First-principles data

optB88-vdW predicts that sodium replacing calcium (next to 4 Ca and 12 Pt) in Ca3Pt8In (Cm, no. 8) (1 in 9) (remark: doubtful: it includes the strain energy of another functional's geometry) has a substitution energy of 1.56 eV.
DFT-HSE06 predicts that the (111) surface of VCr (Fd-3m) (10.0 Å film) has a density of states within about 0.2 eV of the Fermi level of 0.853 states/eV per atom.
r2SCAN+D3(BJ)-ATM gives gallium replacing mercury in Cu2HgGeS3Se (Cm, no. 8) (1 in 4) (remark: doubtful) a net spin moment of the cell of 0.162 μB and a largest spin moment on one atom of 0.010 μB.
DFT-r2SCAN gives the (010) face of LaAu6 (C2/c, no. 15) (7.8 Å film) a work function of 4.05 eV.